DFT results

At the r2SCAN meta-GGA level, Cᵢ diffusion in zirconium disilicide (ZrSi₂) (Cmcm) (remark: not checked against measurements; one hop wasn't confirmed by a DFT saddle, so a barrier may be higher) shows a diffusion barrier along [001] without ZPE correction of 1.19 eV and a [001] migration barrier ΔE_mig including zero-point vibrational energy (ZPVE) of 1.15 eV.

At the r2SCAN meta-GGA level, Clᵢ diffusion in molybdenum phosphide (MoP) (P6̄m2) (on the way Cl takes a site of P and pushes that atom out) (remark: not checked against measurements; the small cell strains the saddle, raising its energy; reaching this path from the most stable site may cost more) shows a diffusion barrier along [001] without ZPE correction of 2.64 eV and a [001] migration barrier ΔE_mig including zero-point vibrational energy (ZPVE) of 2.62 eV.